First-principles data

Q: What does rev-vdW-DF2 give for Ni(cyclo[CCHCHCHCH])(NO) adsorbed on Al/Ni-terminated NiAl(110) (remark: this method missed its lab check)?
A: The E_form (ref. Ni(s), CH₄(g), NH₃(g), H₂O(g), H₂(g)) is 8.06 eV.

Task: estimate the HSE06 (relaxed in HSE06) result for O interstitial in amorphous In-Ga-O (In:Ga = 1:5) (EF = Ec, μ = ½E(O₂), O_a–O_b peroxo species when q = 0, r(O_a–Ga) = 1.99, 2.07 Å, r(O_b–Ga) = 1.88, 2.34 Å) (remark: a learned potential made the glass; not checked against measurements, and a related check on crystals missed; one site in one model).
Answer: formation energy of the defect in the 0 charge state 1.07 eV and formation energy of the defect in the -2 charge state -2.88 eV

Task: estimate the r2SCAN+rVV10//rev-vdW-DF2 result for Al(Me-amd)(CH3) adsorbed on Al-terminated θ-CuAl2(001) (Me-amd: N,N'-dimethylacetamidinate) (remark: the same calculation in rev-vdW-DF2 missed its lab check).
Answer: formation energy taking Al(s), CH₄(g), NH₃(g) and H₂(g) as the reference states 3.10 eV

Q: What does HSE06 (relaxed in HSE06) give for an interstitial O2 molecule in amorphous InGaZnO4 of low density (5.53 g/cm³) (at a site beside a void where it rests at charge 0 as a triplet O2 molecule, with O bonded to no metal, and O bonded to Zn at 2.38 Å, Fermi level at the conduction band minimum, against O2 gas) (remark: a learned potential made the glass; not checked against measurements, and a related check on crystals missed; without dispersion; one site in one model)?
A: The formation energy of the defect in the 0 charge state is 1.04 eV, the formation energy of the defect in the -1 charge state is 0.47 eV and the formation energy of the defect in the -2 charge state is 0.26 eV.

Task: estimate the rev-vdW-DF2 result for SiN/TaSi₂(101̄2) (Si-terminated) (remark: this method missed its lab check).
Answer: ΔEf (vs. NH₃(g), SiH₄(g), H₂(g)) -1.16 eV

Q: What does optB88-vdW//rev-vdW-DF2 give for CH3CHC adsorbed on Si-terminated PtSi(011) (axes b < a < c) (remark: the same calculation in rev-vdW-DF2 missed its lab check; the surface itself rearranges)?
A: The E_form using CH₄ gas and H₂ gas as references is 3.34 eV.

Task: estimate the rev-vdW-DF2 result for Ti(HN(CH3)2)(N(CH3)2)(NH) adsorbed on N/Ti-terminated TiN(100) (remark: this method missed its lab check).
Answer: formation energy taking Ti(s), CH₄(g), NH₃(g) and H₂(g) as the reference states 1.10 eV

Task: estimate the DD-PBE0 result for O interstitial in amorphous In-Zn-O (In:Zn = 1:1) (at a site where it rests at charge 0 as a peroxide ion, with O bonded to In at 2.19 Å, In at 2.23 Å, In at 2.30 Å, and O bonded to Zn at 1.99 Å, In at 2.27 Å, Fermi level at the conduction band minimum, against ½O2) (remark: a learned potential made the glass; not checked against measurements, and a related check on crystals missed; one site in one model; includes a lasting rearrangement of the glass).
Answer: formation energy of the defect in the -2 charge state -1.03 eV